First-principles data

## dissociation of adsorbed AlO into adsorbed Al and O on Ru(0001)
RPBE//rev-vdW-DF2 results
remark: this method puts whole depositions too far uphill
reaction energy (each species adsorbed separately): -0.13 eV

## AlHCl(ads) → AlCl(ads) + H(ads) on the Rh(111) surface
rev-vdW-DF2 results
remark: this method puts whole depositions too far uphill; a bond is so stretched that an adsorbate may be little more than its pieces
reaction energy (each species adsorbed separately): -0.08 eV

## the reaction Mo(cyclo[CCHCHCHCHCH])(C6H6)* → Mo(C6H6)* + cyclo[CCHCHCHCHCH]* on Si-terminated Mo3Si(110)
RPBE//rev-vdW-DF2 results
remark: this method puts whole depositions too far uphill
reaction energy (each species adsorbed separately): -0.43 eV

## Cl atom transfer from adsorbed Al(C2H5)Cl2 to the Al-terminated Al3Ta(110) surface, leaving Al(C2H5)Cl*
rev-vdW-DF2 results
remark: this method puts whole depositions too far uphill
reaction energy (each species adsorbed separately): 0.47 eV

## amorphous HfO2 with 6.7 OH per nm², reaction Hf(NMe2)4 → HfC8H24N4(H)* (in which the surface's O-H bond parts, with what it took from the surface in brackets; Hf(NMe2)4 = tetrakis(dimethylamido)hafnium) at a full inhibitor layer of trichloro(propyl)silane (bound by Si(nPr)Cl3 + H* → SiC3H7Cl2* + HCl; 2.5 per nm²), less one molecule per cell,, 1.19 nm² cell
r2SCAN+rVV10 results
remark: not checked against measurements; a product has no bond to the surface, and might desorb; one patch of a glass that a learned potential made
reaction energy (from the separated reactants to the adsorbed products): -1.04 eV

## the reaction AlH(CH3)2* → Al(CH3)2* + H* on Al-terminated θ-CuAl2(001)
r2SCAN+rVV10//rev-vdW-DF2 results
remark: this method puts whole depositions too far uphill
reaction energy (each species adsorbed separately): 0.43 eV

## elementary step *NiCl2 + *Al → *AlCl + *NiCl on the Al–Ni-terminated (110) surface of NiAl
optB88-vdW//rev-vdW-DF2 results
remark: this method puts whole depositions too far uphill
reaction energy (each species adsorbed separately): -0.95 eV

## F atom transfer from adsorbed SiFN(CH3)2 to the Si-terminated TaSi2(10-12) surface, leaving SiN(CH3)2*
optB88-vdW//rev-vdW-DF2 results
remark: not checked against measurements
reaction energy (each species adsorbed separately): 0.22 eV

## hydrogen-terminated Si(001)-2×1 surface with SB steps in the non-rebonded configuration, reaction H* + H* → H2(g) (recombinative desorption) at two neighbouring atoms of a step's edge (Ge-H and Ge-H), A = 4.73 nm² per surface cell
HSE06-D3(BJ)//r2SCAN+rVV10 results
remark: not checked against measurements; a state with two lone dangling bonds may have a lower, spin-polarized form; its electronic state is in doubt
reaction energy (to the separated products): 1.80 eV

## I atom transfer from adsorbed SiFI2 to the Si-terminated NbSi2(10-12) surface, leaving SiFI*
RPBE//rev-vdW-DF2 results
remark: not checked against measurements
reaction energy (each species adsorbed separately): -0.37 eV

## reaction N(CH3)2* + N2H4* → HN(CH3)2* + NH2NH* on N-terminated ε-TaN(10-11)
RPBE//rev-vdW-DF2 results
remark: not checked against measurements
reaction energy (each species adsorbed separately): -0.54 eV

## RhF3* → RhF2* + F* on Al/Rh-terminated RhAl(110)
optB88-vdW//rev-vdW-DF2 results
remark: this method puts whole depositions too far uphill
reaction energy (each species adsorbed separately): -0.99 eV

## decomposition of surface-bound SiHN(CH3)2 to surface-bound N(CH3)2 and SiH on silicon-terminated tetragonal MoSi2(112)
rev-vdW-DF2 results
remark: not checked against measurements; the surface itself rearranges
reaction energy (each species adsorbed separately): 0.02 eV

## the reaction Mo(NH3)Cl5* → MoCl5* + NH3* on Mo/N-terminated β-Mo2N(001)
RPBE//rev-vdW-DF2 results
remark: this method puts whole depositions too far uphill; the program warned about an electronic state
reaction energy (each species adsorbed separately): -1.72 eV

## otherwise H-passivated Si(001)-(2 × 1) surface, reaction SnH2* → Sn* + H2(g) (elimination from an adsorbed fragment; the group's H leaves with one of its own H atoms) bridging neighbouring atoms of two dimers in one row (Si and Si), in-plane supercell area of 2.36 nm²
HSE06-D3(BJ)//r2SCAN+rVV10 with a ωB97M-V cluster correction results
remark: not checked against measurements
reaction energy (to the separated products): 0.31 eV
reaction energy (to the adsorbed products, before desorption): 0.54 eV

## surface step RuF5* + AlCl3* → AlCl3F* + RuF4* on the aluminum-terminated (100) face of RuAl
rev-vdW-DF2 results
remark: this method puts whole depositions too far uphill
reaction energy (each species adsorbed separately): -2.20 eV